Calculations on chalcopyrite BeSiSb2 (I-42d) with the study of doping limits (r2SCAN, against HSE06's band edges) yield an n-type doping limit below the conduction band minimum of 0.27 eV and a p-type Fermi-level pinning energy above the valence-band maximum of -0.19 eV. Calculations on B3As2P (Cc, no. 9) with the study of doping limits (r2SCAN, against HSE06's band edges) yield an n-type doping limit below the conduction band minimum of -0.31 eV and a p-type Fermi-level pinning energy above the valence-band maximum of -0.90 eV. Calculations on ordered InAs0.6P0.4 (Imm2, no. 44) with the study of doping limits (r2SCAN, against HSE06's band edges) yield an n-type doping limit below the conduction band minimum of -1.16 eV and a p-type Fermi-level pinning energy above the valence-band maximum of -0.51 eV. With the study of doping limits (r2SCAN+rVV10, against HSE06's band edges), we obtain for ordered AlSb0.5As0.5 (Pmn21, no. 31) an n-type doping limit below the conduction band minimum of -0.34 eV and a p-type Fermi-level pinning energy above the valence-band maximum of -0.69 eV. Calculations on Ga2In4SbAs5 (Pmm2, no. 25) with the study of doping limits (r2SCAN, against HSE06's band edges) yield an n-type doping limit below the conduction band minimum of -0.92 eV. Calculations on DyY3S6 (P21/m) with the study of doping limits (r2SCAN+rVV10, against HSE06's band edges) yield an n-type doping limit below the conduction band minimum of -1.05 eV and a p-type Fermi-level pinning energy above the valence-band maximum of 0.01 eV. Calculations on Ta3Bi4IO16 (P1, no. 1) with the study of doping limits (r2SCAN+rVV10, against HSE06's band edges) yield an n-type doping limit below the conduction band minimum of 2.08 eV. Calculations on ordered Hg0.3125Cd0.6875P2 (P1, no. 1) with the study of doping limits (r2SCAN+rVV10, against HSE06's band edges) yield an n-type doping limit below the conduction band minimum of 0.31 eV and a p-type Fermi-level pinning energy above the valence-band maximum of -0.10 eV. With the study of doping limits (r2SCAN+rVV10, against HSE06's band edges), we obtain for MgZn3Te4 (I-42m) an n-type doping limit below the conduction band minimum of 0.45 eV and a p-type Fermi-level pinning energy above the valence-band maximum of -0.25 eV. With the study of doping limits (r2SCAN+rVV10, against HSE06's band edges), we obtain for RbSbOF4 (P21/m) an n-type doping limit below the conduction band minimum of 0.23 eV. Calculations on alpha-Bi2O2(SeO3) (Aem2) with the study of doping limits (r2SCAN+rVV10, against HSE06's band edges) yield an n-type doping limit below the conduction band minimum of 1.51 eV and a p-type Fermi-level pinning energy above the valence-band maximum of 1.29 eV. With the study of doping limits (r2SCAN, against HSE06's band edges), we obtain for wurtzite carborundum an n-type doping limit below the conduction band minimum of -1.14 eV and a p-type Fermi-level pinning energy above the valence-band maximum of -0.79 eV. Calculations on CdInBr3 (Cmcm) with the study of doping limits (r2SCAN+rVV10, against HSE06's band edges) yield an n-type doping limit below the conduction band minimum of 1.30 eV. Calculations on ordered In0.9375Ga0.0625N (P3m1, no. 156) with the study of doping limits (r2SCAN+rVV10, against HSE06's band edges) yield an n-type doping limit below the conduction band minimum of -2.56 eV and a p-type Fermi-level pinning energy above the valence-band maximum of 0.20 eV. With the study of doping limits (r2SCAN, against HSE06's band edges), we obtain for CsSb4O6I (P6/mmm) an n-type doping limit below the conduction band minimum of 0.40 eV. With the study of doping limits (r2SCAN, against HSE06's band edges), we obtain for AgGaO2 (Pna21) an n-type doping limit below the conduction band minimum of -0.39 eV.